Hg2ZnS3 [P-3m1] was studied in r2SCAN, where its density equals 8.026 g/cm3, its average nearest-neighbour interatomic distance equals 2.651 Å, its lattice constant a equals 3.782 Å, its cell parameter along the c axis equals 9.398 Å and its mean bond length between the S site and its 6 nearest neighbours equals 2.690 Å.
Within HSEsol, Ca3LaNP2 [Immm] is found to have a calculated minimum direct band gap of 1.449 eV.
Within r2SCAN, Cu2ZnSiO2Se2 [Fmm2] (pressure: 8 GPa) is found to have a density of states N(E) averaged over approximately EF ± 0.2 eV of 0.079 states/eV per atom.
Within r2SCAN+rVV10, AgCo3Al4 [P4/mmm] is found to have a density of states N(E) averaged over approximately EF ± 0.2 eV of 0.445 states/eV per atom.
Si4Ge3Sn [Pmm2] (+3% (010) biaxial strain) was studied in r2SCAN, where its calculated minimum direct band gap equals 0.457 eV.
CaPtO3 [P6_3/mmc] was studied in HSE06, where its calculated minimum direct band gap equals 3.635 eV.
Zn2Cd2SSeTe2 [Amm2] (-0.8% (001) biaxial strain) was studied in PBEsol, where its conduction-band effective mass equals 0.07 m_0.
SrCuO6I [P-31c] (-3% biaxial strain in the (0001) plane) was studied in r2SCAN, where its strain perpendicular to the (0001) plane equals 2.925 %.